First-principles data

With SevenNet-0 (machine-learned potential), we obtain for the (001) surface of WCr (space group P4/nmm) (6.0 Å film) a surface energy of 3.9 J/m². With WC, we obtain for the (11-20) surface of LaYGeSe (space group R3m) (8.4 Å film) (remark: doubtful: it includes the strain energy of another functional's geometry) a surface energy of 1.2 J/m². Calculations on the ZnSrO2(10-10) surface (space group P3_121) (6.5-Å-thick slab) with HISS (remark: doubtful: it includes the strain energy of another functional's geometry) yield a surface energy of 1.0 J/m². With GGA-PBEsol, we obtain for the Pd2Ti3(101) surface (space group P4/mmm) (5.6-Å-thick slab) a surface energy of 2.2 J/m². With BEEF-vdW, we obtain for the Cu2Ti3O(001) surface (space group P4_132) (10.0-Å-thick slab) (remark: doubtful: it includes the strain energy of another functional's geometry) a surface energy of 2.0 J/m². With r²SCAN, we obtain for the Pd3Mo(11-20) surface (space group R-3m) (11.0-Å-thick slab) a surface energy of 1.9 J/m². Calculations on the (111) surface of Cs2UBr6 (space group Fm-3m) (19.1 Å film) with PBEsol+SOC (remark: doubtful: differences from other cells or methods may come from unequal k-meshes, smearings or other settings) yield a surface energy of 0.1 J/m². Calculations on the (100) surface of Hf2Rh2In (space group P4/mbm) (11.3 Å film) with N12 (remark: doubtful: it includes the strain energy of another functional's geometry) yield a surface energy of 1.9 J/m². Calculations on the CaSrO4(010) surface (space group C2/m) (4.7-Å-thick slab) with SevenNet-0+D3(BJ) (machine-learned potential) yield a surface energy of 0.7 J/m². With HSEsol, we obtain for the PdRb2P2(100) surface (space group Cmcm) (13.0-Å-thick slab) (remark: doubtful: it includes the strain energy of another functional's geometry) a surface energy of 0.3 J/m². With SevenNet-0 (machine-learned potential), we obtain for the (101) surface of Mg3Au2Zn (space group P4/mmm) (9.4 Å film) a surface energy of 0.8 J/m². With GAM, we obtain for the MnTiSb(001) surface (space group P4/nmm) (18.1-Å-thick slab) a surface energy of 0.4 J/m². Calculations on the SnGe4Se2Te3(11-20) surface (space group R3m) (8.3-Å-thick slab) with r²SCAN+SOC (remark: doubtful: it includes the strain energy of another functional's geometry) yield a surface energy of 0.2 J/m². Calculations on the Al4NiLa2Ge2(100) surface (space group I4/mmm) (8.5-Å-thick slab) with PET-OMat-S (machine-learned potential) yield a surface energy of 1.0 J/m². Calculations on the GaIn6Mg5(001) surface (space group Immm) (20.2-Å-thick slab) with HSE (remark: doubtful: it includes the strain energy of another functional's geometry) yield a surface energy of 0.6 J/m². Calculations on the (100) surface of Sc2MnRh3 (space group Cmmm) (6.5 Å film) with HSEsol (remark: doubtful: it includes the strain energy of another functional's geometry) yield a surface energy of 2.1 J/m². With GGA-PBEsol, we obtain for the (10-10) surface of Sc3Ir2Co (space group P-3m1) (7.7 Å film) a surface energy of 2.2 J/m². Calculations on the (11-20) surface of TiPd2In (space group P63/mmc) (8.7 Å film) with r²SCAN+SOC (remark: doubtful: it includes the strain energy of another functional's geometry) yield a surface energy of 1.6 J/m². Calculations on the (10-11) surface of Mn3Sb2 (space group R-3m) (17.9 Å film) with GGA-PBEsol (remark: doubtful) yield a surface energy of 0.9 J/m². Calculations on the FeSrN2(110) surface (space group P2_1/c) (8.8-Å-thick slab) with GGA-PBEsol yield a surface energy of 1.0 J/m². With GGA-PBEsol, we obtain for the MoW2Nb2Ta(100) surface (space group Cmmm) (9.6-Å-thick slab) a surface energy of 3.6 J/m². With vdW-DF-C09, we obtain for the (010) surface of Zr2TiN (space group Immm) (4.1 Å film) (remark: doubtful: it includes the strain energy of another functional's geometry) a surface energy of 2.2 J/m². Calculations on the In4Au5Co(010) surface (space group Cm) (6.6-Å-thick slab) with HSE (remark: doubtful: it includes the strain energy of another functional's geometry) yield a surface energy of 0.4 J/m². With SG4, we obtain for the NiHf2Ge2(010) surface (space group C2/m) (5.9-Å-thick slab) (remark: doubtful: it includes the strain energy of another functional's geometry) a surface energy of 2.4 J/m². With HISS, we obtain for the BaS3(100) surface (space group Aea2) (6.8-Å-thick slab) (remark: doubtful: it includes the strain energy of another functional's geometry) a surface energy of 0.3 J/m². Calculations on the TaFr2OCl5(100) surface (space group I4mm) (7.1-Å-thick slab) with HSE yield a surface energy of 0.1 J/m². As measured, Ag (Fm-3m) has a mean surface energy of 1.14 J/m². With EAM (force field), we obtain for the 4H-Ag(11-20) surface (space group P6_3/mmc) (8.6-Å-thick slab) a surface energy of 1.1 J/m². With PET-MAD-S 1.6+D3(BJ) (machine-learned potential), we obtain for the KCsC2(010) surface (space group Pnma) (11.7-Å-thick slab) a surface energy of 0.4 J/m². With r²SCAN, we obtain for the KRbC2(010) surface (space group Pnma) (14.3-Å-thick slab) a surface energy of 0.3 J/m². Calculations on the (110) surface of BaSrPt (space group F-43m) (15.8 Å film) with r²SCAN yield a surface energy of 0.5 J/m². Calculations on the ZnHf2C(10-10) surface (space group P6_3/mmc) (11.2-Å-thick slab) with r²SCAN yield a surface energy of 2.2 J/m². With PBEsol+SOC, we obtain for the (001) surface of NdCoGe2 (space group Cmcm) (4.1 Å film) a surface energy of 1.3 J/m².